Computed values

r²SCAN+rVV10 run on PuPa3K4Te8 (space group R-3m) finished: Bader partial charge averaged over K sites = 0.79 e, Bader partial charge averaged over Pa sites = 1.77 e, Bader partial charge averaged over Pu sites = 1.47 e, Bader partial charge averaged over Te sites = -1.24 e
r2SCAN meta-GGA run on CuRh5Mg6 (space group Immm) finished: electronic density of states at the Fermi level N(E_F) = 0.39 per eV per atom
r2SCAN meta-GGA run on PtPdSrGe2 (space group I-4m2) finished: zz component of the Sr electric-field-gradient tensor in its principal axis system = -2.62 ×10²¹ V/m², EFG asymmetry (Sr) = 0.00, absolute value of eQV_zz/h at the strontium nucleus = 19.3 MHz, highest NQR transition frequency for Sr = 3.21 MHz, zz component of the Pd electric-field-gradient tensor in its principal axis system = 3.26 ×10²¹ V/m², EFG asymmetry (Pd) = 0.00
r2SCAN meta-GGA run on Sn6RhBa2 (space group P-3m1) finished: zz component of the Sn electric-field-gradient tensor in its principal axis system = -13.4 ×10²¹ V/m², EFG asymmetry (Sn) = 0.07